Calculated properties

tetragonal Y2Sc3N5 [#139] / PBEsol / formation energy from the elements -1.93 eV/atom
hexagonal Ni3W [#194] / r2SCAN+rVV10 / formation energy from the elements 0.01 eV/atom
Ba2RuH6 [Fm-3m] / WC / formation energy from the elements -0.59 eV/atom
Ti3PtS4Se2Te2 [P1] / rVV10 / formation energy from the elements -0.95 eV/atom
orthorhombic ordered Ge0.25Sn0.75O [#38] / r2SCAN (remark: doubtful: it includes the strain energy of another functional's geometry) / formation energy from the elements -1.35 eV/atom
trigonal WV3Si2C2 [#156] / AM05+SOC (remark: doubtful: it includes the strain energy of another functional's geometry) / formation energy from the elements -0.47 eV/atom
rhombohedral Na2CsP [#166] / PBEsol / formation energy from the elements -0.26 eV/atom
tetragonal MgNaSb [#129] / LDA / formation energy from the elements -0.53 eV/atom
Y2HfIn3 [P4/mmm] / r2SCAN+SOC / formation energy from the elements -0.46 eV/atom
cubic Al2Y6C [#225] / WC (remark: doubtful: it includes the strain energy of another functional's geometry) / formation energy from the elements -0.36 eV/atom
orthorhombic CaTe3 [#41] / r2SCAN+D3(BJ) (remark: doubtful: it includes the strain energy of another functional's geometry) / formation energy from the elements -0.80 eV/atom
rhombohedral Al6CuAgBa2 [#166] / LDA (remark: doubtful: it includes the strain energy of another functional's geometry) / formation energy from the elements -0.16 eV/atom
trigonal YRbS2 [#164] / PBEsol / formation energy from the elements -1.88 eV/atom
orthorhombic K5H4Cl [#71] / PBEsol+D3 / formation energy from the elements -0.71 eV/atom
tetragonal Cd2AsCl [#122] / r2SCAN / formation energy from the elements -0.59 eV/atom
cubic TiWTa2 [#225] / LDA / formation energy from the elements -0.03 eV/atom